According to r2SCAN meta-GGA, monoclinic Nb32N3 (niobium nitride) [P2/m] has an avg. Bader vol. (Nb) of 17.7 Å3 and an avg. Bader vol. (N) of 10.2 Å3. According to r2SCAN meta-GGA, tetragonal Pd9Sn2Te (palladium tin telluride) [P4/mmm] has an avg. Bader vol. (Pd) of 16.1 Å3, an avg. Bader vol. (Sn) of 15.5 Å3 and an avg. Bader vol. (Te) of 19.4 Å3. At the r2SCAN meta-GGA level, hexagonal Ba3LuRu2O9 (barium lutetium ruthenium oxide) [P63/mmc] shows an avg. Bader vol. (Ba) of 22.5 Å3, an avg. Bader vol. (Lu) of 11.2 Å3, an avg. Bader vol. (Ru) of 9.9 Å3 and an avg. Bader vol. (O) of 12.9 Å3. At the r2SCAN meta-GGA level, VPd6Zn [P4/mmm] shows an avg. Bader vol. (V) of 9.8 Å3, an avg. Bader vol. (Pd) of 15.7 Å3 and an avg. Bader vol. (Zn) of 11.4 Å3. At the r2SCAN+rVV10 level, rhombohedral HgSn2As2 (mercury tin arsenide) [R-3m] shows an avg. Bader vol. (Hg) of 28.4 Å3, an avg. Bader vol. (Sn) of 23.3 Å3 and an avg. Bader vol. (As) of 26.0 Å3. According to r2SCAN+rVV10, monoclinic C13H18F3NO4 [P21] has an avg. Bader vol. (C) of 7.4 Å3, an avg. Bader vol. (H) of 6.1 Å3, an avg. Bader vol. (O) of 15.3 Å3, an avg. Bader vol. (N) of 10.4 Å3 and an avg. Bader vol. (F) of 14.8 Å3. According to r2SCAN meta-GGA, Ni2Cu [P-3m1] has an avg. Bader vol. (Ni) of 10.8 Å3 and an avg. Bader vol. (Cu) of 10.8 Å3. At the r2SCAN meta-GGA level, tetragonal WMnNi6 intermetallic [P4/mmm] shows an avg. Bader vol. (W) of 13.2 Å3, an avg. Bader vol. (Mn) of 10.3 Å3 and an avg. Bader vol. (Ni) of 11.3 Å3.